DFT results

| formula | symmetry | theory | result |
|---|---|---|---|
| Li₅Zn₂Ni₃In₅O₁₅ | Cm | r2SCAN | bulk modulus 128 GPa |
| Li2Zn3SnN4 | I-42m | HSE06 | volume 11.2 Å³ per atom |
| Ag₃AuSb₄Te₄ | Pc | r²SCAN+rVV10 | bulk modulus 33 GPa |
| six-layer hexagonal BaRuO₃ | - | r2SCAN | density 7.07 g/cm³; energy above competing phases -27 meV/atom; cohesive energy 5.42 eV/atom; states at Fermi level 0.24 per eV per atom |